crystal  space group  theory  result
magnesium dihydride  Fm3̄m, cubic  r2SCAN+D3(BJ)  calculated band gap Eg 0.00 eV
PdPtAgZn  I4/mmm  AM05  enthalpy of formation -0.31 eV atom⁻¹